Computed values

crystal & symmetry & method & remark & directionally averaged hole effective mass (harmonic mean) [mₑ] \\
\hline
GaB$_2$P$_3$ & P3m1 & SCAN & doubtful: the gap is so narrow that the bands may be inverted & 0.286 \\